trigonal LaZrCo2Ge2 [P-3m1, no. 164] by r2SCAN (remark: without LO-TO splitting) => top zone-centre optical mode 241 cm-1
tetragonal PbCdSe2 [P-4m2, no. 115] by SCAN => effective mass of electrons 0.71 mₑ
trigonal In7Zn2 [P-31m, no. 162], on the lattice of In7Pb2 by vdW-DF-C09 => lowest Γ-point phonon frequency excluding acoustic modes (imaginary reported as negative) -36.03 cm-1
LaPtSi [I41md] by MS1 => N(E) within ~0.2 eV of E_F 0.647 states/eV per atom
orthorhombic RuSi [Pnma, no. 62] by r2SCAN => N(E) within ~0.2 eV of E_F 0.645 states/eV per atom
rhombohedral Li2MgZnH6 [R3, no. 146], at 6 GPa by N12 (remark: without LO-TO splitting) => top zone-centre optical mode 1564 cm-1
MoN2 [P-6m2] by TPSS => calculated energy gap 0.93 eV
triclinic Cd2SnPbGe2P2As2 [P1, no. 1], +0.8% biaxial strain in the (100) plane by r2SCAN => maximum first-shell bond length around phosphorus 2.724 Å, ε_zz (z normal to the (100) plane) -0.620 %
orthorhombic Cs2Rb2AuBr3 [Cmmm, no. 65] by BEEF-vdW => E_f -1.60 eV atom⁻¹
hexagonal Ba2Zn2SiPb [P-6m2, no. 187] by PBEsol (remark: without LO-TO splitting) => top zone-centre optical mode 218 cm-1
Ta2SiGe [P2/m] by HSE06 (remark: without LO-TO splitting) => top zone-centre optical mode 383 cm-1
orthorhombic TiTaCu2 [Pmmm, no. 47], on the lattice of TiTaAl2 by PBEsol => mean nearest-neighbor separation 2.784 Å, Cu-site bond length averaged over the 12 nearest neighbours 2.831 Å
LaCo2Al2B [P4/mmm] by AM05 => magnetic moment 0.20 Bohr magnetons per atom
rhombohedral Y2GaC [R-3m, no. 166] by r²SCAN+SOC => calculated energy gap 0.00 eV
RhZn2Al6 [P-62m] by PBEsol => lowest Γ-point phonon frequency excluding acoustic modes (imaginary reported as negative) 83.61 cm-1, basal-plane ρ_e-ph at 300 K 24.22 uOhm cm, phonon resistivity ρ_ph parallel to c at T = 300 K 14.45 uOhm cm, electron-phonon interaction constant lambda 0.677, electron mean free path at 300 K 7.511 nm
CoAu5 [Cmmm] by HSE06 (remark: not the ground state) => E_f -0.04 eV atom⁻¹
hexagonal ZnHf4InC2 [P-6m2, no. 187] by r²SCAN+D3(BJ)-ATM => atomic volume 16.8 Å3/atom
tetragonal SrNi2Si2 [I4/mmm, no. 139] by BEEF-vdW => N(E) within ~0.4 eV of E_F 0.639 states/eV per atom
orthorhombic Cd2HgMgS4 [Pmm2, no. 25] by MS-B86bl => atomic volume 25.4 Å3/atom
trigonal Ti2ZrS5Se [P3m1, no. 156] by rVV10 => N(E) within ~0.2 eV of E_F 0.171 states/eV per atom
tetragonal YPt3P [P4mm, no. 99] by PBEsol => elastic tensor component C33 333.7 GPa, elastic tensor component C44 68.14 GPa, Hill-averaged Poisson ratio 0.324, longitudinal sound velocity v_l (polycrystalline) 4.603 km s⁻¹, polycrystalline shear wave velocity 2.351 km s⁻¹, Debye temperature Θ_D from the average sound velocity 304.8 K
SrZnGa4 [P6/mmm] by HISS => calculated energy gap 0.00 eV
trigonal AcHgO6I [P312, no. 149], -3% biaxial strain in the (0001) plane by PBEsol => strain energy per atom 18.12 meV atom⁻¹, mean biaxial stress (tension positive) -6.244 GPa
trigonal MgYSiGe2 [P3m1, no. 156] by MACE-MPA-0 (machine-learned potential) => Voigt–Reuss–Hill shear modulus 11.93 GPa, Hill-averaged Young's modulus 33.25 GPa, elastic tensor component C11 75.02 GPa, elastic tensor component C12 47.36 GPa, elastic tensor component C13 45.37 GPa, elastic tensor component C33 53.89 GPa